Formula	Space group	Method	Computed electronic band gap [eV]
SnPb$_2$GeTe$_4$	Cm	DFT-HSE06	0.93
Nb9V	R-3m	DFT-r2SCAN	0.00